DFT results

At the revPBE level, Co4AgCu3 (I4/mmm, tetragonal) (+0.8% [001] uniaxial strain) shows a net moment of 0.87 μB per atom.
At the PBE level, La2PbS4 (I-42d, tetragonal) (-1.5% [110] uniaxial strain) shows a lattice constant a of 8.810 Å, a lattice constant c of 8.793 Å, a density of 5.971 g/cm³, a mean distance to the nearest neighbour of 2.924 Å, a shortest distance from Pb to its first shell of neighbours of 2.989 Å and a longest distance from Pb to its first shell of neighbours of 3.213 Å.